DFT results

According to Stillinger-Weber (force field), Hg3Zn3SSe5 (P3m1) has a V/N of 24.8 Å3/atom.
According to BEEF-vdW, GaRhGd (P-62m) has a V/N of 19.9 Å3/atom.
According to PET-OMat-S (machine-learned potential), V2SrO4 (Cmcm) has a V/N of 11.9 Å3/atom.
According to DFT-LDA, NiCoGeSi (Pm) (-1% isotropic strain within the (001) plane) has a density of states N(E) averaged over approximately EF ± 0.2 eV of 0.356 states/eV per atom.